First-principles data

| formula | space group | system | functional | result |
|---|---|---|---|---|
| TiSnSe4 | P3m1 | +2.25% uniaxial strain along [0001] | r2SCAN+rVV10 | energy relative to the unstrained cell 0.868 meV/atom; uniaxial stress, positive in tension 0.602 GPa |
| tetragonal Sr2BiNbO6 | P4/mmm | - | r2SCAN | density of states within about 0.2 eV of the Fermi level 0.125 states/eV per atom |